N outdiffusion at Ir(211) (stepped surface), N coverage 1.4 nm⁻², lowest-energy subsurface site (depth ≤ 2.15 Å) → lowest-energy adsorption site by rev-vdW-DF2 -> zero-point-exclusive overall barrier height 0.14 eV, ZPE(TS) − ZPE(IS) -0.03 eV, pre-exponential factor at 300 °C 8.3e+12 s⁻¹
non-crystalline In-Zn oxide of metal composition In:Zn = 1:3, O atom (bonded to 1 In and 3 Zn; 3.94 Å from the defect) at an O vacancy holding two H (charge +2; as one H on metal and a hydroxyl; the missing O was bonded to 2 In and 2 Zn; nearest metals Zn at 1.8 Å, Zn at 2.3 Å, In at 2.5 Å, In at 2.6 Å and Zn at 2.8 Å) by HSE06 on r²SCAN geometries (remark: such values missed their lab check; a learned potential made the glass) -> ¹⁷O quadrupole coupling C_Q (eQV_zz/h) -2.10 MHz
3C-SiC in F-43m, interstitial Mo, in the growth that favours it most, with chemical potentials relative to the elements of -0.3 eV for Mo by r²SCAN with HSE06 band edges (remark: a lower state may be missing; an unsure finite-size correction; not checked against measurements) -> energy of formation for net charge +4 with the electron chemical potential at the VBM 6.23 eV, energy of formation for net charge +3 with the electron chemical potential at the VBM 6.38 eV
breakdown of surface-bound Al(CH3)2Cl to adsorbed Al(CH3)Cl and CH3 fragments on Al-terminated θ-CuAl2(001) already covered by 2.2 × 10¹⁴ acac ligands/cm², 1.83 nm² cell, acac: acetylacetonate by harmonic transition-state theory on RPBE//rev-vdW-DF2 (remark: the surface itself rearranges; the layer has a lower arrangement that the search missed; may be too fast, as any rise to the separated fragments isn't counted; the reactant is unbound in this method, so this means little) -> log₁₀ of the forward rate constant k_f (s⁻¹) at 200 °C -0.3, log₁₀ of the forward rate constant k_f (s⁻¹) at 300 °C 1.9, log₁₀ of the forward rate constant k_f (s⁻¹) at 400 °C 3.4
free-standing 1T-HfSe2 monolayer with Mo at the Hf site by r²SCAN+rVV10 (remark: depends on the cell's size; such values missed their lab check) -> trap level E_t − E_v (2+/0) -0.46 eV, trap depth E_c − E_t (2+/0) 1.41 eV, position of the +2/0 defect transition level relative to E_vac -6.36 eV
dissociative attachment process e + ZrClBr → Br⁻ + ZrCl in the gas phase by CCSD(T)//ωB97X-D3(BJ) (remark: not checked against measurements; a ground state's spin is unsure) -> thermochemical onset at 0 K 1.52 eV
low-cristobalite SiO2(101) carrying 4.9 single silanol (≡Si–OH) sites per nm², etch step (*O)3Si(SH) + HCl(g) → (*O)2SiCl(SH) + *OH (HCl breaking the Si-O back bond), periodic slab with a lateral area of 1.63 nm² by r²SCAN+rVV10 (remark: this method missed its lab check on barriers) -> forward barrier from the adsorbed state 1.72 eV, transition-state energy relative to the separated reactants 1.31 eV, E_a (reverse) 0.39 eV
cubic Cu in Fm-3m, Mn-C pair (Mn on Cu's site and interstitial C), cell with 108 lattice sites, defect–defect distance 4.05 Å, 1 bridging host atom, C 6-fold coordinated to Cu by DFT-r2SCAN (remark: not checked against measurements) -> E_b (positive if bound) -0.001 eV
Ta(NH)Br3* → Ta(HBr)NBr2* on the N-terminated ε-TaN(10-11) surface by harmonic transition-state theory on RPBE//rev-vdW-DF2 (remark: only an estimate, as no saddle converged) -> log₁₀ of the forward rate constant k_f (s⁻¹) at 200 °C -5.8, log₁₀ of the forward rate constant k_f (s⁻¹) at 300 °C -2.5, log₁₀ of the forward rate constant k_f (s⁻¹) at 400 °C -0.2, common logarithm of the rate constant of the back reaction in s⁻¹ at 300 °C 7.5
cubic NaCl(111) surface in Fm-3m, asymmetric 16.2 Å slab cleaved across an interlayer gap of 1.62 Å to expose sodium and chlorine faces, positions optimized in the 1×1 cell, chlorine face, Cl atom nearest the vacuum by DFT-r2SCAN (remark: may depend on the slab's thickness) -> outward displacement from the ideal bulk position 0.06 Å, lateral displacement relative to the bulk-terminated position 0.00 Å, Bader charge -0.54 e, shortest Cl-Na interatomic distance 2.69 Å, on-site magnetic moment m 0.19 Bohr magnetons
the aqueous half-reaction [VO2(H2O)4]⁺ + H⁺ + e⁻ ⇌ [VO(OH)(H2O)4]⁺ by r²SCAN-D4/SMD//B3LYP-D4 with 12 explicit outer waters (remark: the method's mean absolute error on like measurements is 0.30 V) -> standard reduction potential vs. SHE 0.42 V
wurtzite AlN with 12.5% Be and 12.5% Hf on the cation sublattice, cell and ions relaxed to zero stress, single Al36Be6Hf6N48 SQS cell by DFT-r2SCAN (remark: linear only in small fields) -> static relative permittivity ε_r normal to c at constant strain 9.41, ε_zz (static, z ∥ c) at constant strain 15.82